DFT results

formula & system & functional & remark & energy of the heaped or upright form less the flat-lying form [eV] \\
\hline
Ru_3 on α-cristobalite SiO₂(101) with 4.9 F/nm² & unreacted with the surface & rev-vdW-DF2 & the same calculation in r2SCAN+rVV10 missed its lab check; rests on an intact structure that is metastable against reacting with the surface & -0.27 \\